## AlSi₂₃C₂₃N (space group Cm, monoclinic)
r2SCAN results
net spin moment: 0.0 Bohr magnetons per atom

## Ag₂HgSnTe₄ (space group Pmn2₁, orthorhombic)
r2SCAN+rVV10 results
net spin moment: 0.0 Bohr magnetons per atom